First-principles data

A (100)-oriented surface of orthorhombic Ta2Si (space group Pnma, No. 62) (16.8-Å-thick slab) was studied in r2SCAN+SOC, where its density of states within about 0.2 eV of the Fermi level equals 0.469 states/eV per atom.
A neutral Hf-on-In antisite in HfNbIn (space group I4mm) (27-atom cell, from the pure elements) was studied in MACE-MPA-0 (machine-learned potential), where its defect formation energy equals 0.27 eV.
A neutral iridium interstitial in tetragonal LaZr2Ir2 (space group I4/mmm, No. 139) (periodic cell with 25 atoms) was studied in r2SCAN, where its density of states within about 0.4 eV of the Fermi level equals 0.674 states/eV per atom.
Hf substituting for Ti (site 1 of 2) in D024 TiPd3 (space group P63/mmc) (1 in 12) was studied in rMS-RPBEl (remark: doubtful: it includes the strain energy of another functional's geometry), where its substitution energy equals -0.74 eV.
A (11-20)-oriented surface of rhombohedral Zr2TaMoC4 (space group R3m, No. 160) (4.8-Å-thick slab) was studied in r2SCAN, where its theoretical band gap equals 0.00 eV.
A neutral barium vacancy in cubic BaIrP (space group P213, No. 198) (periodic cell with 48 atoms) was studied in r2SCAN, where its mean outward shift of the defect site's first shell of neighbours equals -0.037 Å and its largest shift of a host atom equals 0.136 Å.
A zinc-on-palladium substitution (11-fold site) in tetragonal NbPd5Al (space group P4/mmm, No. 123) (substitution level 1/20) was studied in PBEsol, where its substitution energy equals 1.69 eV.
Zr substituting for Sr in cubic SrTiO3 (space group Pm-3m) (25% Zr) was studied in M06-SX (remark: doubtful: the cells may differ in a second way, such as a distortion that only some of them made, so their differences needn't come from the stated change), where its theoretical widest gap near the Fermi level equals 3.055 eV, its theoretical gap between filled and empty levels equals 0.671 eV, its net spin moment of the cell equals 2 μB and its largest spin moment on one atom equals 0.761 μB. In the lab, undoped SrTiO3 (Pm-3m) shows a band gap of 3.2 eV (298 K).